Computed values

Q: What does GGA-PBE give for BaMgGa₄ (No. 47)?
A: The mass density is 4.839 g/cm³, the ⟨dNN⟩ is 2.756 angstrom, the unit-cell parameter a is 4.438 angstrom, the b lattice parameter is 4.557 angstrom, the c-axis lattice parameter is 7.474 angstrom and the mean bond length between the Mg site and its 12 nearest neighbours is 3.365 angstrom.

Q: What does LDA give for YSiGeNbO8 (I-4m2)?
A: The mass density is 5.098 g/cm³, the ⟨dNN⟩ is 1.752 angstrom, the unit-cell parameter a is 6.663 angstrom, the c-axis lattice parameter is 6.024 angstrom and the mean bond length between the Y site and its 8 nearest neighbours is 2.271 angstrom.

Q: What does GGA-PBE give for Al₅P₃N₂ (No. 160)?
A: The mass density is 2.581 g/cm³, the ⟨dNN⟩ is 2.114 angstrom, the unit-cell parameter a is 3.579 angstrom, the c-axis lattice parameter is 44.53 angstrom and the mean bond length between the N site and its 4 nearest neighbours is 2.074 angstrom.

Task: estimate the GGA-PBE result for Cd2SeTe (R-3m).
Answer: mass density 6.822 g/cm³, ⟨dNN⟩ 2.939 angstrom, unit-cell parameter a 4.180 angstrom, c-axis lattice parameter 20.82 angstrom and mean bond length between the Cd site and its 6 nearest neighbours 2.974 angstrom